DFT results

At the r2SCAN level, ordered Hg<sub>0.4</sub>Cd<sub>0.6</sub>Se<sub>0.8</sub>Te<sub>0.2</sub> in Imm2 shows a volume of 30.4 Å³/atom.
At the PET-OMAD-S (machine-learned potential) level, Ag<sub>2</sub>ZrSSe<sub>2</sub> in Cmc2<sub>1</sub> shows a volume of 24.2 Å³/atom.